DFT results

r²SCAN run on Sr2Ga3Ge [Pmm2] finished: absorption of a small sphere in water (400 to 700 nm) = 12 μm²/μm³, absorption of a small sphere in water (700 to 1350 nm) = 6.3 μm²/μm³
r²SCAN run on Tb4Rh7Sb6 [Im-3m] finished: absorption of a small sphere in water (400 to 700 nm) = 16 μm²/μm³, absorption of a small sphere in water (700 to 1350 nm) = 4.9 μm²/μm³